DFT results

## Eu-doped antipolar orthorhombic Pbca Hf0.5Zr0.5O2 with 12.5% Eu on the cation sites and 3.12% charge-compensating O vacancies on the O sites, stress-free, Hf14Zr14Eu4O62 SQS supercell, one configuration
DFT (LDA) results
remark: not checked against measurements
pseudocubic lattice parameter, shortest axis: 5.045 Å
intermediate pseudocubic lattice constant: 5.091 Å
longest edge of the pseudocubic cell: 5.188 Å

## nonpolar Pbcn phase of Hf0.5Zr0.5O2 with 6.25% cation-site Al and 3.12% anion-site F substitution, stress-free, Hf15Zr15Al2O62F2 SQS supercell, one configuration
r²SCAN+rVV10 results
remark: not checked against measurements
pseudocubic lattice parameter, shortest axis: 4.934 Å
intermediate pseudocubic lattice constant: 5.165 Å
longest edge of the pseudocubic cell: 5.634 Å

## HfO2:Y,W (12.5 and 6.25 cat%, respectively) in the monoclinic P21/c phase, stress-free, Hf26Y4W2O64 SQS supercell, one configuration
DFT-HSE06 results
remark: not checked against measurements
pseudocubic lattice parameter, shortest axis: 5.158 Å
intermediate pseudocubic lattice constant: 5.191 Å
longest edge of the pseudocubic cell: 5.334 Å

## ZrO2, o-phase, Pbca, antipolar, in-plane lattice fixed to the polar phase's (101) plane at -2% biaxial strain, most stable orientation of this phase
DFT-r2SCAN results
remark: not checked against measurements
pseudocubic lattice parameter, shortest axis: 4.970 Å
intermediate pseudocubic lattice constant: 5.086 Å
longest edge of the pseudocubic cell: 5.265 Å

## antipolar Pbca-Hf0.25Zr0.75O2 with 3.12% of the host cations replaced by germanium, stress-free, Zr24Hf7GeO64 SQS supercell, one configuration
DFT-PBEsol results
remark: not checked against measurements
pseudocubic lattice parameter, shortest axis: 5.010 Å
intermediate pseudocubic lattice constant: 5.058 Å
longest edge of the pseudocubic cell: 5.228 Å

## Be-doped antipolar orthorhombic Pbca ZrO2 with 3.12% Be on the cation sites and 1.56% charge-compensating O vacancies on the O sites, coherent with the (001) plane of the polar phase at 0% biaxial strain, in its own most stable orientation, one SQS supercell (Zr31BeO63)
DFT (LDA) results
remark: not checked against measurements
pseudocubic lattice parameter, shortest axis: 4.979 Å
intermediate pseudocubic lattice constant: 5.034 Å
longest edge of the pseudocubic cell: 5.208 Å

## P42/nmc tetragonal Hf0.75Zr0.25O2 containing 3.12% silicon on the metal sites, stress-free, Hf23Zr8SiO64 SQS supercell, one configuration
DFT-HSE06 results
remark: not checked against measurements; the tetragonal cell is distorted, and is tetragonal only on average
pseudocubic lattice parameter, shortest axis: 5.060 Å
intermediate pseudocubic lattice constant: 5.080 Å
longest edge of the pseudocubic cell: 5.214 Å

## nonpolar Pbcn phase of Hf0.5Zr0.5O2 with 3.12% cation-site Y and 1.56% anion-site F substitution, stress-free, Zr16Hf15YO63F SQS supercell, one configuration
r²SCAN+rVV10 results
remark: not checked against measurements
pseudocubic lattice parameter, shortest axis: 4.975 Å
intermediate pseudocubic lattice constant: 5.207 Å
longest edge of the pseudocubic cell: 5.677 Å

## La-doped antipolar orthorhombic Pbca ZrO2 with 6.25% La on the cation sites and 1.56% charge-compensating O vacancies on the O sites, coherent with the (111) plane of the polar phase at -3% biaxial strain, in its own most stable orientation, one SQS supercell (Zr30La2O63)
DFT-r2SCAN results
remark: not checked against measurements
pseudocubic lattice parameter, shortest axis: 5.022 Å
intermediate pseudocubic lattice constant: 5.085 Å
longest edge of the pseudocubic cell: 5.246 Å

## monoclinic (P21/c) Hf0.5Zr0.5O2 with Ca on 6.25% of the cation sites and Ta on 12.5% of the cation sites, stress-free, one quasi-random Hf13Zr13Ta4Ca2O64 cell
DFT (LDA) results
remark: not checked against measurements
pseudocubic lattice parameter, shortest axis: 5.065 Å
intermediate pseudocubic lattice constant: 5.156 Å
longest edge of the pseudocubic cell: 5.221 Å

## tetragonal (P42/nmc) ZrO2 with Tm on 6.25% of the cation sites and compensating vacancies on 1.56% of the O sites, stress-free, one quasi-random Zr30Tm2O63 cell
DFT-r2SCAN results
remark: not checked against measurements
pseudocubic lattice parameter, shortest axis: 5.106 Å
intermediate pseudocubic lattice constant: 5.110 Å
longest edge of the pseudocubic cell: 5.204 Å

## Gd-doped antipolar orthorhombic Pbca Hf0.5Zr0.5O2 with 12.5% Gd on the cation sites and 3.12% charge-compensating O vacancies on the O sites, coherent with the (111) plane of the polar phase at -2% biaxial strain, in its own most stable orientation, one SQS supercell (Hf14Zr14Gd4O62)
DFT-r2SCAN results
remark: not checked against measurements
pseudocubic lattice parameter, shortest axis: 5.078 Å
intermediate pseudocubic lattice constant: 5.124 Å
longest edge of the pseudocubic cell: 5.216 Å